DFT results

triclinic gallium chromium fluoride GaCrF3 (P-1) by r²SCAN+U+rVV10 → energy above hull 210 meV/atom, density 3.99 g/cm³
monoclinic K2MoO3(C2O4)·H2O (P21/c) by HSE06 → calculated least direct gap 4.49 eV, calculated band gap with spin-orbit coupling 4.43 eV
tetragonal As2 La2 O2 Pd1 Ti1 (P-4m2) by r2SCAN → mean Bader charge (La) 2.02 e, mean Bader charge (Ti) 1.48 e, mean Bader charge (Pd) -0.55 e, mean Bader charge (As) -1.13 e, mean Bader charge (O) -1.35 e
monoclinic C6H8N2O4 (P21/c) by r²SCAN+rVV10 → calculated band gap 2.1 eV